DFT results

formula, symmetry, system, method, remark, ΔE_f [eV]
GeSi3O8, P2/m, "neutral Si vacancy (site 1 of 2), 48-atom cell, from the pure elements", PBEsol, -, 14.34
Al3 As4 In2 Sb1, P1, "neutral Al-site vacancy (V_Al) (site 1 of 3), vs. pure elements, 30 atoms/cell", r2SCAN+rVV10, doubtful: it includes the strain energy of another functional's geometry, 2.75
cubic CsHgCl3, Pm-3m, "neutral Cs interstitial, 40-atom cell, from the pure elements", AM05, doubtful, -1.72
B4 Mo1 Nb1, P6/mmm, "neutral Nb-site vacancy (V_Nb), vs. pure elements, 24 atoms/cell", PBE, doubtful: it includes the strain energy of another functional's geometry, 1.72